DFT results

hybrid DFT (HSE06) gives wurtzite GaN with Ti on 12.5% of the cation sites and compensating vacancies on 4.17% of the cation sites (stress-free, one quasi-random Ga40Ti6N48 cell) (remark: this method missed its lab check) a computed electronic band gap (counting any defect levels) of 2.8 eV.
HSE06 on r2SCAN+rVV10 geometries gives layered hexagonal ZnO doped with 16.7 cat% Mg, held flat (wz (0001) in-plane lattice, ε∥ = -2%, 1 SQS, Zn40Mg8O48) (remark: this method missed its lab check) a computed electronic band gap (counting any defect levels) of 3.0 eV.
hybrid DFT (HSE06) predicts that the polar Pca2₁ phase of Hf0.25Zr0.75O2 with 3.12 cat.% Ce (fully relaxed, single Zr24Hf7CeO64 SQS) (remark: not checked against measurements) has a computed electronic band gap (counting any defect levels) of 4.2 eV.
HSE06 on r2SCAN+rVV10 geometries predicts that perovskite BaTiO3:N,F (1 N_O + 1 F_O per 8 f.u.) (lowest-energy configuration found, relaxed to zero stress, space group Cm) (remark: not checked against measurements) has a computed electronic band gap of 3.3 eV.